Calculated properties

Compound; Space group; Case; Theory; Remark; Result
Mo2SeTe3; P-6m2, hexagonal; As-on-Se substitution (As_Se), 1 out of 6; DFT-LDA; doubtful: it includes the strain energy of another functional's geometry; substitutional energy 1.06 eV
Ge2SiN4; Cc, monoclinic; neutral Si vacancy (V_Si), 28-atom host supercell; GGA-PBEsol; -; "calculated maximum gap around the Fermi energy 1.741 eV; calculated HOMO-LUMO gap 0.000 eV"
ZrFePdSi2; I-4m2, tetragonal; (100) facet, t_film = 3.9 Å; GGA-PBEsol; doubtful; vacuum work function 4.42 eV
Cu2As; P4/nmm; (100) surface, 9.4 Å film; LDA+SOC; -; vacuum work function 5.11 eV